First-principles data

Formula & Symmetry & Method & Formation energy [eV/atom] \\
\hline
InCuSc2O5 & P3m1, no. 156 & RPA@r²SCAN & -2.5 \\
Mo3Pt4Co & Cmm2 & DFT-HSE06 & 0.0 \\